Simulation summary

HCOOH* → COOH* + H* on Ir(111) precovered with 1.9 hfac nm⁻², 1.61 nm² cell, hfac: hexafluoroacetylacetonate
functional: r²SCAN+rVV10//rev-vdW-DF2
remark: not checked against measurements
ΔE_rxn (species adsorbed separately): -0.77 eV

the reaction CH3CH2CH2* → CH3CHCH2* + H* on Al/Cu-terminated η2-CuAl(001) (axes b < c < a)
functional: optB88-vdW//rev-vdW-DF2
remark: not checked against measurements
ΔE_rxn (species adsorbed separately): 0.07 eV

CH3CH2OH* → CH3CHOH* + H* on Ru(0001) with 1.3 2,3-dimethylbutadiene molecules per nm² preadsorbed, 1.59 nm² cell, dmbd: 2,3-dimethylbutadiene
functional: harmonic transition-state theory on r²SCAN+rVV10//rev-vdW-DF2
remark: the same calculation in rev-vdW-DF2 missed its lab check on clean surfaces' barriers
log10 of the forward rate coefficient in s⁻¹ at 200 °C: 5.7
log10 of the forward rate coefficient in s⁻¹ at 300 °C: 6.9
log10 of the forward rate coefficient in s⁻¹ at 400 °C: 7.7
log10 of the reverse reaction rate per site in s⁻¹ at unit coverages and 300 °C: 4.5

bare SrO-terminated tetragonal SrTiO3(001) after adsorption of 7.4 HF per nm², removal of one surface atom as SrF2(g), surface area of 1.21 nm² per cell
functional: rev-vdW-DF2//r²SCAN+rVV10
remark: not checked against measurements; a rebuilt layer, which a real surface needn't reach; an upper bound
E_removal (easiest site found, any ligands from the surface): 4.10 eV

bare MgO(100), band of the rock of CH3 bonded to N (the highest in wavenumber of 3 such; one mode per cell) at the reacting site after the step SiMe3(NMe2) → SiMe3* + NMe2*, 1.4 nm² cell
functional: r²SCAN+rVV10
remark: not checked against measurements; the product may have lower forms
IR intensity per cell from the dynamic dipole normal to the surface: 4.9 km/mol

β-Si3N4, Ge-C pair (GeSi–CSi), charge -1, spin 1/2, about C1 symmetry, nucleus: Si with 4 N at 1.73 to 1.75 Å, 2.71 Å from the atom with the most spin
functional: hybrid DFT (HSE06)
Voronoi atomic spin population ρ: 0.016 electrons
integrated s spin density inside the atomic PAW sphere: 0.002 electrons
p-orbital spin population in the atom's PAW sphere: 0.005 electrons
d contribution to the site's PAW-sphere spin magnetisation: 0.003 electrons

TiN/o-Hf0.5Zr0.5O2/TiN stack in short circuit ((001)-oriented Pca2_1 film, Ti-terminated (111) electrodes), 8 cation planes thick, ordered alloy, rock-salt TiN strained to fit the film, abrupt single-domain model, polarization counted from cubic fluorite, with 1/2 H added for each outermost cation at its top interface, polarized toward the top interface, planes counted from the interface that the polarization points away from
functional: r²SCAN+rVV10
remark: not checked against measurements
DOS at the Fermi level in cation layer 1: 0.21 per eV per cation
DOS at the Fermi level in cation layer 2: 0.0096 per eV per cation
DOS at the Fermi level in cation layer 3: 0.0011 per eV per cation
DOS at the Fermi level in cation layer 4: 9.6e-05 per eV per cation
DOS at the Fermi level in cation layer 5: 0.00011 per eV per cation
DOS at the Fermi level in cation layer 6: 0.0015 per eV per cation

monoclinic ZrO2, Y-Y pair (YZr–YZr), charge -1, spin 1/2, about C1 symmetry, nucleus: Zr with 7 O at 2.06 to 2.24 Å, 2.12 Å from the atom with the most spin
functional: DD-PBE0 on HSE06 geometries
remark: this charge is never the stable one; the isotropic part lacks core polarization
Zr-91 spin-dipolar hyperfine constant A_dip (A∥ = A_iso + 2A_dip): 0.56 MHz

O vacancy near the interface of HfO2/SiO2 on Si(001) (model 2), 0.6 Å into amorphous SiO2 from interface 3 (second SiO2/HfO2 interface), site bonded to 1 Hf and 1 Si
functional: hybrid DFT (HSE06)
remark: one site in one model; shallow levels aren't counted
charge state stable for all Fermi levels in the Si band gap: 0.00 e

α-quartz SiO2(0001) with 9.7 geminal silanols per nm², after 9.7 exchanges per nm² of OH for F, one impact of a neutral 50 eV Ar atom, incident along the normal, on a line that passes 1.19 Å from F 1.3 Å above the top and 1.39 Å from Si at the top, slab at 0 K, at the moment of the greatest force on the projectile
functional: RPBE on r²SCAN geometries
remark: not checked against measurements; one trajectory, not a mean
E_pot relative to the resting slab plus the isolated projectile: 24.41 eV

amorphous Ga-Zn oxide (Ga:Zn = 5:1), O atom (bonded to 3 Ga; 2.80 Å from the defect) at an O vacancy holding two H (charge +2; as one H on metal and a hydroxyl; the missing O was bonded to 3 Ga; nearest metals Ga at 1.8 Å, Ga at 1.8 Å, Ga at 2.5 Å, Ga at 3.3 Å and Ga at 3.4 Å)
functional: DFT (r2SCAN)
remark: such values missed their lab check; a learned potential made the glass
NQCC C_Q for ¹⁷O: 6.09 MHz
EFG asymmetry parameter η: 0.30

amorphous In-Zn oxide (In:Zn = 1:1), O atom (bonded to 3 In and 1 Zn at 2.09 to 2.19 Å), defect-free, quenched sample 6
functional: HSE06 on r²SCAN geometries
remark: such values missed their lab check; a learned potential made the glass
NQCC C_Q for ¹⁷O: 1.49 MHz

TaN in P-6m2, hexagonal, vacancy-mediated Os diffusion, substitutional on the N site, paired with V_N
functional: optB86b-vdW on r²SCAN geometries
remark: the same calculation in r2SCAN missed its lab check; may not be converged with the cell's size
diffusion activation energy at constant vacancy concentration: 1.39 eV

hydroxylated α-Al2O3(0001), with 15.3 bridging OH per nm², C atom (in a molecule with no bond to the surface; bonded to 3 H and N; one of 6 alike) of intact adsorbed SiH(NMe2)3, coverage 0.73 per nm²
functional: HSE06 ΔSCF on r²SCAN+rVV10 geometries
remark: its lab check passed, but had no case like this
C 1s BE (vs. E_vac of the adsorbate-free surface, one-point calibration to experiment): 289.75 eV

tin-doped ZrO2 in the polar Pca2_1 phase, Sn on 6.25% of cation sites, (111) growth plane, 0% biaxial strain, disorder represented by a single quasi-random Zr30Sn2O64 supercell
functional: r²SCAN+rVV10
remark: not checked against measurements
⟨ε^S⟩, static relative permittivity: 24.9
out-of-plane static dielectric constant at fixed strain: 24.4
direction-averaged optical permittivity: 5.03
ε11^S (static, a = long axis): 20.8
static relative permittivity εr along the b axis at constant strain: 26.3
κ along the polar axis c (static, fixed strain): 27.6

2H-WS2 in P63/mmc, N on S's site next to interstitial H, 2H polytype, at the measured lattice, charge 0, C3v symmetry, atom: the defect's N, with 1 H and 3 W as neighbours
functional: DFT (r2SCAN)
largest wavenumber from the one-atom partial Hessian (rest of the lattice frozen): 1083 cm⁻¹
middle principal Einstein frequency of the atom with the rest of the lattice held fixed: 592 cm⁻¹
Einstein wavenumber along the softest principal axis (all other atoms fixed): 589 cm⁻¹